DFT results

Formula & Symmetry & observed & Method & Formation energy per atom [eV atom⁻¹] \\
\hline
triclinic AgBi$_2$F$_{12}$ & P-1, no. 2 & - & r2SCAN+D4 & -1.86 \\
cubic NaAlSiO$_4$ & P2$_1$3, no. 198 & NaAlSiO4 (nepheline, P63): formation enthalpy -2092.8 kJ/mol (298 K) & r2SCAN meta-GGA & -2.96 \\